{"formula": "cubic AlIr", "sg": "Pm-3m", "case": "Cd diffusion by exchange with a vacancy, substituting for Al, as a complex with a vacant Al site", "xc": "r2SCAN", "Bader charge of Cd in the lowest-energy configuration [e]": 0.52, "μ(Cd) in the lowest-energy state [μ_B]": 0, "defect-induced volume change upon relaxation, lowest-energy state [Å³]": -1.1, "d_min(Cd-Ir) in the lowest-energy configuration [Å]": 2.67, "d_min(Cd-Al) in the lowest-energy configuration [Å]": 2.97}
{"formula": "SiCH3 surface species on NiSi(010) with Ni and Si in the outermost layer (axis lengths b < a < c)", "xc": "optB88-vdW//rev-vdW-DF2", "remark": "the same calculation in rev-vdW-DF2 missed its lab check", "ΔE_form with CH4, SiH4 and H2 gases as the energy reference [eV]": -0.64}
{"formula": "β-Si3N4 (0001) surface without adsorbates", "case": "C atom (bonded to 3 H and N; C-N 1.49 Å) of intact adsorbed Zr(NEtMe)4, at a coverage of 0.67/nm²", "xc": "r2SCAN+rVV10", "remark": "the surface is metastable, as it has a lower form; partly dissociated, with a bond stretched by over 18%", "smallest bond length d(C–H) [Å]": 1.08, "longest C–H bond length [Å]": 1.09, "vertical distance above the highest heavy atom of the adsorbate-free surface [Å]": 1.7}
{"formula": "hexagonal Ti (titanium)", "sg": "P6_3/mmc", "case": "unsupported 0.67-nm-thick nanosheet with (10-11) faces, made, 6 atomic layers, both surfaces Ti-terminated and cleaved 0.37 Å above the next layer, T = 300 K, transport along [11-2-3]", "xc": "RPBE on rescaled r2SCAN geometries", "remark": "not checked against measurements; functionals differ widely on its moments", "ballistic conductance per unit width [G₀/nm]": 2.78, "ballistic conductance per unit cross-sectional area [×10¹⁵ S/m²]": 0.319, "ballistic conductance per unit area normalised by its bulk value": 0.476, "σ/σ_bulk (same constant τ)": 0.152, "max(G_up, G_down)/G_total in the ballistic limit [%]": 50}
{"formula": "1L SnGeSSe (SnS-type, top Ge/Se, bottom Sn/S)", "case": "in a form with the cell's two metals shifted opposite ways, on the polar form's lattice", "xc": "r2SCAN+rVV10", "remark": "not checked against measurements", "E − E_polar [meV per 4-atom cell]": 146.38}
{"formula": "gas-phase reaction of PtH(CH3)(cod) and SiH4 yielding PtH2(cod) and SiH3CH3", "case": "cod: 1,5-cyclooctadiene", "xc": "ωB97M-V//ωB97X-D3(BJ)", "remark": "not checked against measurements", "298 K enthalpy of the transition structure for elementary step 1 of 2 on the singlet PES relative to infinitely separated reactants [kJ/mol]": 39.7}
{"formula": "a Si vacancy near the interface of Al2O3 on Si(001)", "case": "8.6 Å into the Si from interface 2, the lower (001) face of Si against Al2O3, at a site bonded to 4 Si", "xc": "HISS", "remark": "one site in one model; a broken-symmetry spin state; the same calculation in HSE06 missed its lab check", "ε(+1/0) − E_VBM, Si [eV]": 0.30, "ε(0/-1) − E_VBM, Si [eV]": 1.05}
{"formula": "amorphous In-Ga-Zn oxide (In:Ga:Zn = 1:1:4)", "case": "O atom (neighbours Ga at 1.92 Å (which has 4 O), Zn at 1.96 Å (4 O), Zn at 2.03 Å (3 O), Zn at 2.15 Å (5 O); 2.89 Å from the defect) at an O vacancy (charge 0; the missing O was bonded to 1 Ga and 2 Zn; nearest metals Ga at 1.5 Å, Zn at 1.7 Å, Zn at 2.2 Å, Zn at 3.1 Å and Zn at 3.2 Å)", "xc": "r2SCAN ΔSCF", "remark": "not checked against measurements; a learned potential made the glass", "O 1s core-level shift (CLS) from the mean O binding energy in the pristine film [eV]": 0.20}
{"formula": "gas-phase ligand transfer V(N(CH3)2)4 + AlH3 -> VH(N(CH3)2)3 + AlH2(N(CH3)2)", "xc": "transition-state theory with Eckart tunneling on PBE0-D3(BJ)//ωB97X-D3(BJ)", "remark": "not checked against measurements; overstated, as the saddle lies below the reactants; the pair may be trapped as a complex", "log10 k at 100 °C (high-pressure limit, k in cm³ molecule⁻¹ s⁻¹)": -10.8, "log10 k at 200 °C (high-pressure limit, k in cm³ molecule⁻¹ s⁻¹)": -11.2, "log10 k at 300 °C (high-pressure limit, k in cm³ molecule⁻¹ s⁻¹)": -11.4, "log10 k at 400 °C (high-pressure limit, k in cm³ molecule⁻¹ s⁻¹)": -11.5}
{"formula": "polar orthorhombic (Pca21) ZrO2 with La on 6.25% of the cation sites and compensating vacancies on 1.56% of the O sites", "case": "(001) film at 0% biaxial strain, one quasi-random Zr30La2O63 cell, uniform polarization reversal with oxygen crossing the cation planes, through Pbcm", "xc": "r2SCAN", "remark": "not checked against measurements", "polarization reversal barrier [meV per formula unit]": 137.7, "relative energy of the reversed state (initial state = 0, dopants not redistributed) [meV per formula unit]": 5.4, "half of the polarisation reversal 2P_s along the c-axis [μC/cm2]": 67.0}
{"formula": "a-In-Zn-O (cation ratio In:Zn = 1:3)", "case": "O atom (neighbours Zn at 1.99 Å (which has 4 O), In at 2.11 Å (6 O), Zn at 2.16 Å (5 O), In at 2.20 Å (6 O)), defect-free melt-quenched model 5, after rearrangement to a lower-energy configuration, 1 eV broadening, energies calibrated against the measured peak of ZnO", "xc": "LAK with a full core hole on r2SCAN geometries", "remark": "not checked against measurements; a learned potential made the glass", "peak absorption cross section at the oxygen K edge (1st peak out of 4) [Mb]": 1.03, "X-ray absorption cross-section σ at the 2nd of 4 O K-edge peaks [Mb]": 0.76, "O K-edge XANES peak cross-section (peak 3 of 4) [Mb]": 0.89, "O K-edge XAS peak cross-section (peak 4 of 4) [Mb]": 0.38}
{"formula": "nonpolar Pbcn phase of Hf0.5Zr0.5O2 with 3.12% cation-site La and 1.56% anion-site H substitution", "case": "fully relaxed, single Zr16Hf15LaO63H SQS", "xc": "PBEsol", "remark": "not checked against measurements", "relative energy with respect to the ferroelectric Pca2_1 phase [meV per formula unit]": 85.7}